Within HSE03, a neutral Al vacancy (9-fold site) in Ti6Rh7Al16 (Fm-3m) (29-atom cell) is found to have a N(E) within ~0.4 eV of E$_{F}$ of 0.469 states/eV per atom.

Within DFT-PBEsol, Pt substituting for Ir in L12 TaIr3 (Pm-3m) (1 in 24) is found to have a N(E) within ~0.4 eV of E$_{F}$ of 0.380 states/eV per atom.

Within DFT-HSE06, TiSnGe2O8 (Immm) is found to have a calculated energy gap of 3.6 eV.

Within DFT (LDA), neutral V$_{Ag}$ in orthorhombic CsAgSe$_{4}$ (P2$_{1}$2$_{1}$2$_{1}$) (24-atom supercell, referenced to the pure elements) (remark: doubtful: it includes the strain energy of another functional's geometry) is found to have an E$_{form}$ of 1.0 eV.

rhombohedral Pd$_{3}$NiGa$_{4}$ (R3) was studied in DFT-r2SCAN, where its N(E) within ~0.4 eV of E$_{F}$ equals 0.305 states/eV per atom.

A neutral Ge-on-Sn antisite (site 1 of 2) in Sn3GeO8 (Immm) (24-atom cell) was studied in HSEsol, where its calculated width of the largest electronic gap close to E$_{F}$ equals 2.294 eV and its calculated E$_{gap}$ (HOMO-LUMO) equals 2.294 eV.

The (10-10) surface of Co5Ni (P-62m) (14.8 Å film) was studied in r²SCAN+rVV10, where its N(E) within ~0.2 eV of E$_{F}$ equals 0.786 states/eV per atom, its spin polarisation near the Fermi level equals -65.68 % and its highest spin moment of any atom equals 2.119 Bohr magnetons.

Within DFT-HSE06, ruthenium-site vanadium in pyrite-type ruthenium oxide (on 1 of 8 sublattice sites) is found to have a N(E) within ~0.4 eV of E$_{F}$ of 0.321 states/eV per atom.

Within DFT-HSE06, the (110) surface of fluorite-type PtSn2 (Fm-3m) (6.8 Å film) (remark: doubtful: it includes the strain energy of another functional's geometry) is found to have a γ$_{surf}$ of 0.8 J/m^2.

orthorhombic CsPO$_{2}$H$_{2}$ (Pnma) was studied in DFT-r2SCAN, where its calculated width of the largest electronic gap close to E$_{F}$ equals 5.766 eV and its calculated E$_{gap}$ (HOMO-LUMO) equals 5.766 eV.

The (100) surface of ScFeSi (I4/mmm) (7.7 Å film) was studied in DFT-r2SCAN (remark: doubtful), where its work function φ equals 4.0 eV.

A neutral Sb vacancy in Au2GeSb (R-3m) (28-atom cell, from the pure elements) was studied in DFT-HSE06 (remark: doubtful: it includes the strain energy of another functional's geometry), where its E$_{form}$ equals 0.6 eV.